{"compound": "MgAgCl3", "space_group": "P-31m, No. 162", "system": "under biaxial strain of +2.4% in the (11-20) plane, other dimensions fixed", "method": "PBEsol", "static permittivity": 6.5}